Calculated properties

Task: estimate the r2SCAN+rVV10 result for C6H3N2SBr in P-1.
Answer: hole effective mass along a direction 17° from [01−1] 2.3 m₀, hole effective mass along a direction 12° from [1−1−1] 7.0 m₀ and hole effective mass along a direction 14° from [101] 10 m₀

Q: What does r²SCAN give for Rb2CeW3O12 in R-3m?
A: The E_form is -2.54 eV per atom.

Q: What does r²SCAN give for Pd4Pt5Ga4 in I4/m?
A: The average net Bader charge per Pd atom is -0.21 e, the average net Bader charge per Pt atom is -0.51 e and the average net Bader charge per Ga atom is 0.85 e.

Task: estimate the r2SCAN+rVV10 result for Rb2Pt3Se4 in Fmmm.
Answer: electron band mass 0.71 m₀